First-principles data

- Mn3V2WO9 (P6_3cm, #185): DFT (r2SCAN) (remark: the magnetic order is undecided) magnetization M 0.00 μB/atom
- Na2In2GeS6 (I-42d, #122): r²SCAN+rVV10 magnetization M 0.00 μB/atom
- BaMnCoSi2 (P4/nmm): DFT (r2SCAN) magnetization M 0.00 μB/atom
- Ni2PdCl6 (P-3m1, #164): hybrid DFT (HSE06) magnetization M 0.22 μB/atom
- KCa2Mg2As3 (R-3m): r²SCAN+rVV10 magnetization M 0.00 μB/atom
- In7GeIrO8 (F-43m, #216): DFT (PBE) magnetization M 0.00 μB/atom
- CrWO4F2 (P1, #1): r²SCAN+U magnetization M 0.25 μB/atom
- CdMn3S4 (P-43m): DFT (r2SCAN) magnetization M 0.00 μB/atom